DFT results

Calculations on MnGdSi in P4/nmm with DFT-PBEsol yield a density of states within about 0.4 eV of the Fermi level of 0.843 states/eV per atom, a spin polarisation near the Fermi level of -19.84 % and a largest spin moment on one atom of 7.124 μB.
With DFT-PBEsol, we obtain for neutral V_Ca in Ir2CaSrSi2 in P4mm (simulation box of 24 atoms) a density of states within about 0.4 eV of the Fermi level of 0.483 states/eV per atom.
Calculations on neutral V_Pd (next to 7 Ni and 5 Pd) in Ni4Pd3Co in Pm (simulation box of 32 atoms) with DFT-r2SCAN yield a density of states within about 0.4 eV of the Fermi level of 1.009 states/eV per atom, a spin polarisation near the Fermi level of -71.70 %, a net spin moment of the cell of 23.94 μB and a largest spin moment on one atom of 2.133 μB.
Calculations on neutral V_Pd (site 2 of 5) in ordered Zr0.25Ti0.75Pd3 in P4/mmm (simulation box of 32 atoms) with DFT-r2SCAN yield a density of states within about 0.4 eV of the Fermi level of 0.777 states/eV per atom.
Calculations on Ba_Cs in TaCs2Br2I4 in C2/m (1-in-8 replacement) with r²SCAN+D3(BJ) yield a density of states within about 0.4 eV of the Fermi level of 0.719 states/eV per atom.
With DFT-PBEsol, we obtain for W_Zr (site 2 of 2) in NbZr4C5 in I4/mmm (x_W = 12.5%) a density of states within about 0.4 eV of the Fermi level of 0.286 states/eV per atom.
Calculations on Cr_Mn in CoFeMnV in F-43m (1-in-8 replacement) with DFT-r2SCAN (remark: doubtful) yield a density of states within about 0.4 eV of the Fermi level of 0.356 states/eV per atom, a spin polarisation near the Fermi level of 34.47 %, a net spin moment of the cell of 38.73 μB and a largest spin moment on one atom of 3.110 μB.
Calculations on NiWTi2 in P4/mmm with mTASK yield a density of states within about 0.4 eV of the Fermi level of 0.815 states/eV per atom.
With DFT-r2SCAN, we obtain for In2ZrHf3Mg2 in Fmmm a density of states within about 0.4 eV of the Fermi level of 0.759 states/eV per atom and an energy of mixing from MgZr2In and MgHf2In in the P4/mmm structure of -0.943 meV/atom.
With r²SCAN+SOC, we obtain for L21 InAu2Hf a density of states within about 0.4 eV of the Fermi level of 0.298 states/eV per atom.
With HSE03, we obtain for In_Mg in MgSrBa2 in P4/mmm (1-in-8 replacement) a density of states within about 0.4 eV of the Fermi level of 1.085 states/eV per atom.
With HSE12, we obtain for neutral V_P (6-fold site) in Ru6CaP4 in P-6m2 (simulation box of 33 atoms) a density of states within about 0.4 eV of the Fermi level of 0.342 states/eV per atom.